Computed values

According to hybrid DFT (HSE06), interstitial H near the interface of Al2O3 on As-terminated In0.5Ga0.5As(001) (1.3 Å into the In0.5Ga0.5As from interface 2, the lower As-terminated (001) face of In0.5Ga0.5As against Al2O3, bonded to 1 As at charge +1, bonded to 1 As at charge -1) (remark: one site in one model; one charge is only metastable; not converged with the cell's size; this method missed its lab check) has a thermodynamic charge transition level ε(+1/-1) referenced to the In<sub>0.5</sub>Ga<sub>0.5</sub>As valence band maximum of 0.68 eV, a (+1/-1) charge transition level below the CBM of In<sub>0.5</sub>Ga<sub>0.5</sub>As of -0.16 eV, an ε(+1/-1) − E<sub>VBM</sub>, a-Al<sub>2</sub>O<sub>3</sub> of 4.26 eV and an E<sub>CBM</sub>(a-Al<sub>2</sub>O<sub>3</sub>) − ε(+1/-1) of 1.17 eV.